DFT results

r2SCAN run on PtPdRhW (P4mm, no. 99) finished: tungsten 5d occupation number per atom = 4.8, centroid of the occupied W 5d PDOS (E_F = 0) = -3.43 eV, rhodium 4d occupation number per atom = 8.2, centroid of the occupied Rh 4d PDOS (E_F = 0) = -3.01 eV, palladium 4d occupation number per atom = 9.3, centroid of the occupied Pd 4d PDOS (E_F = 0) = -2.64 eV
r2SCAN run on GaPd6Ba2Si (C2/m, no. 12) finished: barium 5p occupation number per atom = 6.0, centroid of the occupied Ba 5p PDOS (E_F = 0) = -13.53 eV, palladium 4d occupation number per atom = 9.4, centroid of the occupied Pd 4d PDOS (E_F = 0) = -2.94 eV, gallium 4s occupation number per atom = 1.3, centroid of the occupied Ga 4s PDOS (E_F = 0) = -6.82 eV
r2SCAN run on La3Ni7Au2 (R-3m) finished: lanthanum 5d occupation number per atom = 2.5, centroid of the occupied La 5d PDOS (E_F = 0) = -2.78 eV, lanthanum 4f occupation number per atom = 0.3, centroid of the occupied La 4f PDOS (E_F = 0) = -1.90 eV, nickel 3d occupation number per atom = 8.9, centroid of the occupied Ni 3d PDOS (E_F = 0) = -1.67 eV
r2SCAN run on La2Pt3Au4 (Fmmm) finished: gold 5d occupation number per atom = 9.6, centroid of the occupied Au 5d PDOS (E_F = 0) = -4.61 eV
r2SCAN+rVV10 run on C2H5CuO4P (P2_1/c, no. 14) finished: copper 3d occupation number per atom = 9.2, occupied Cu 3d band center relative to the valence band maximum = -1.72 eV, hydrogen 1s occupation number per atom = 0.6, occupied H 1s band center relative to the valence band maximum = -6.00 eV, carbon 2p occupation number per atom = 3.2, occupied C 2p band center relative to the valence band maximum = -3.88 eV
r2SCAN run on SrSnP2O8 (P-3, no. 147) finished: tin 5s occupation number per atom = 0.6, occupied Sn 5s band center relative to the valence band maximum = -8.32 eV, tin 5p occupation number per atom = 0.9, occupied Sn 5p band center relative to the valence band maximum = -5.88 eV, phosphorus 3p occupation number per atom = 1.1, occupied P 3p band center relative to the valence band maximum = -4.96 eV
r2SCAN+rVV10 run on Pb2TlLiI6 (R3, no. 146) finished: iodine 5p occupation number per atom = 5.3, occupied I 5p band center relative to the valence band maximum = -1.61 eV
r2SCAN+rVV10 run on ZrH2Cl6 (C2/c, no. 15) finished: zirconium 4d occupation number per atom = 2.4, hydrogen 1s occupation number per atom = 0.4, occupied H 1s band center relative to the valence band maximum = -4.54 eV, chlorine 3p occupation number per atom = 5.3, occupied Cl 3p band center relative to the valence band maximum = -1.52 eV
r2SCAN run on Ir3HfMg2 (Cmmm, no. 65) finished: hafnium 5d occupation number per atom = 3.1, centroid of the occupied Hf 5d PDOS (E_F = 0) = -3.21 eV, iridium 5d occupation number per atom = 8.3, centroid of the occupied Ir 5d PDOS (E_F = 0) = -2.56 eV
r2SCAN run on rhombohedral Sn2K2O3 finished: oxygen 2p occupation number per atom = 5.1, occupied O 2p band center relative to the valence band maximum = -3.54 eV
r2SCAN run on SnScAuSeS2 (Cmcm, no. 63) finished: selenium 4p occupation number per atom = 4.6, occupied Se 4p band center relative to the valence band maximum = -3.42 eV, sulfur 3p occupation number per atom = 4.8, occupied S 3p band center relative to the valence band maximum = -3.23 eV
r2SCAN+U run on VK2F5 (Immm, no. 71) finished: potassium 3p occupation number per atom = 6.0, occupied K 3p band center relative to the valence band maximum = -12.63 eV, vanadium 3d occupation number per atom = 2.9, occupied V 3d band center relative to the valence band maximum = -2.29 eV, fluorine 2p occupation number per atom = 5.7, occupied F 2p band center relative to the valence band maximum = -4.53 eV
r2SCAN+rVV10 run on C6H6N4S4 (C2/c) finished: carbon 2p occupation number per atom = 2.6, occupied C 2p band center relative to the valence band maximum = -4.59 eV, hydrogen 1s occupation number per atom = 0.6, occupied H 1s band center relative to the valence band maximum = -4.36 eV, nitrogen 2p occupation number per atom = 3.3, occupied N 2p band center relative to the valence band maximum = -3.41 eV
r2SCAN+rVV10 run on GdO2H2Br (P2_1/m, no. 11) finished: hydrogen 1s occupation number per atom = 0.3, occupied H 1s band center relative to the valence band maximum = -6.07 eV, bromine 4p occupation number per atom = 5.5, occupied Br 4p band center relative to the valence band maximum = -1.54 eV
r2SCAN+rVV10 run on HfSc2Sr3As6 (C2/m, no. 12) finished: scandium 3d occupation number per atom = 1.7, hafnium 5d occupation number per atom = 2.7, arsenic 4s occupation number per atom = 1.7, centroid of the occupied As 4s PDOS (E_F = 0) = -9.71 eV, arsenic 4p occupation number per atom = 4.3, centroid of the occupied As 4p PDOS (E_F = 0) = -1.59 eV
r2SCAN run on Ti4La2O11 (C2/c, no. 15) finished: oxygen 2p occupation number per atom = 4.8, occupied O 2p band center relative to the valence band maximum = -1.87 eV
r2SCAN run on apatite-type V3Ba5O12F finished: fluorine 2p occupation number per atom = 5.8, occupied F 2p band center relative to the valence band maximum = -2.15 eV
r2SCAN run on Al16Ru7Ti6 (Fm-3m, no. 225) finished: titanium 3d occupation number per atom = 2.9, centroid of the occupied Ti 3d PDOS (E_F = 0) = -1.47 eV, ruthenium 4d occupation number per atom = 7.7, centroid of the occupied Ru 4d PDOS (E_F = 0) = -2.62 eV, aluminum 3p occupation number per atom = 2.2, centroid of the occupied Al 3p PDOS (E_F = 0) = -3.60 eV
r2SCAN+rVV10 run on C9H6OS (Pc, no. 7) finished: carbon 2p occupation number per atom = 2.8, occupied C 2p band center relative to the valence band maximum = -4.76 eV, hydrogen 1s occupation number per atom = 0.7, occupied H 1s band center relative to the valence band maximum = -5.61 eV, oxygen 2p occupation number per atom = 4.6, occupied O 2p band center relative to the valence band maximum = -3.19 eV
r2SCAN+rVV10 run on PuInNa2Te4 (P2/m, no. 10) finished: tellurium 5s occupation number per atom = 1.7, centroid of the occupied Te 5s PDOS (E_F = 0) = -10.72 eV, tellurium 5p occupation number per atom = 4.6, centroid of the occupied Te 5p PDOS (E_F = 0) = -2.17 eV
r2SCAN run on ZnPtLa2 (Amm2, no. 38) finished: lanthanum 5d occupation number per atom = 2.3, centroid of the occupied La 5d PDOS (E_F = 0) = -1.93 eV, lanthanum 4f occupation number per atom = 0.2, centroid of the occupied La 4f PDOS (E_F = 0) = -1.81 eV, platinum 5d occupation number per atom = 9.0, centroid of the occupied Pt 5d PDOS (E_F = 0) = -3.35 eV
r2SCAN run on Pt2PdNb (Pmmn, no. 59) finished: niobium 4d occupation number per atom = 4.1, centroid of the occupied Nb 4d PDOS (E_F = 0) = -3.33 eV, palladium 4d occupation number per atom = 9.2, centroid of the occupied Pd 4d PDOS (E_F = 0) = -3.45 eV, platinum 5d occupation number per atom = 8.9, centroid of the occupied Pt 5d PDOS (E_F = 0) = -3.82 eV
r2SCAN+rVV10 run on In2KRbTe4 (I422, no. 97) finished: rubidium 4p occupation number per atom = 6.0, occupied Rb 4p band center relative to the valence band maximum = -10.87 eV, potassium 3p occupation number per atom = 6.0, occupied K 3p band center relative to the valence band maximum = -13.89 eV, indium 5s occupation number per atom = 1.1, occupied In 5s band center relative to the valence band maximum = -5.37 eV
r2SCAN+rVV10 run on C12H24MnN10O8 (P-1, no. 2) finished: manganese 3d occupation number per atom = 5.2, occupied Mn 3d band center relative to the valence band maximum = -1.69 eV, carbon 2p occupation number per atom = 2.5, occupied C 2p band center relative to the valence band maximum = -6.19 eV, oxygen 2p occupation number per atom = 5.1, occupied O 2p band center relative to the valence band maximum = -5.61 eV
r2SCAN+rVV10 run on CaCoP (P4/nmm) finished: cobalt 3d occupation number per atom = 8.0, centroid of the occupied Co 3d PDOS (E_F = 0) = -2.23 eV, phosphorus 3p occupation number per atom = 4.1, centroid of the occupied P 3p PDOS (E_F = 0) = -4.43 eV
r2SCAN run on SnAgY2 (P2_1/m, no. 11) finished: yttrium 4d occupation number per atom = 2.0, centroid of the occupied Y 4d PDOS (E_F = 0) = -1.85 eV, silver 4d occupation number per atom = 9.7, centroid of the occupied Ag 4d PDOS (E_F = 0) = -5.30 eV, tin 5s occupation number per atom = 1.4, centroid of the occupied Sn 5s PDOS (E_F = 0) = -7.68 eV
r2SCAN run on SnGa10Ag2 (Fmmm, no. 69) finished: tin 5s occupation number per atom = 1.7, centroid of the occupied Sn 5s PDOS (E_F = 0) = -6.24 eV, tin 5p occupation number per atom = 2.2, centroid of the occupied Sn 5p PDOS (E_F = 0) = -2.64 eV
r2SCAN+rVV10 run on V2CaF12 (P-1, no. 2) finished: vanadium 3d occupation number per atom = 2.6, occupied V 3d band center relative to the valence band maximum = -3.35 eV, fluorine 2p occupation number per atom = 5.5, occupied F 2p band center relative to the valence band maximum = -1.60 eV
r2SCAN run on V3ZrS6 (P6_322, no. 182) finished: zirconium 4d occupation number per atom = 2.7, vanadium 3d occupation number per atom = 3.8, centroid of the occupied V 3d PDOS (E_F = 0) = -2.60 eV, sulfur 3p occupation number per atom = 4.6, centroid of the occupied S 3p PDOS (E_F = 0) = -4.41 eV
r2SCAN run on USc2Ag2S6 (C2/m, no. 12) finished: sulfur 3p occupation number per atom = 4.7, occupied S 3p band center relative to the valence band maximum = -3.12 eV
r2SCAN run on TbAu2Al2 (P4/nmm) finished: terbium 5d occupation number per atom = 2.1, centroid of the occupied Tb 5d PDOS (E_F = 0) = -2.30 eV, gold 5d occupation number per atom = 9.6, centroid of the occupied Au 5d PDOS (E_F = 0) = -5.63 eV, aluminum 3p occupation number per atom = 2.4, centroid of the occupied Al 3p PDOS (E_F = 0) = -3.36 eV
r2SCAN run on KNaBe2F6 (C2/c) finished: potassium 3p occupation number per atom = 6.0, occupied K 3p band center relative to the valence band maximum = -9.10 eV, fluorine 2p occupation number per atom = 5.7, occupied F 2p band center relative to the valence band maximum = -1.50 eV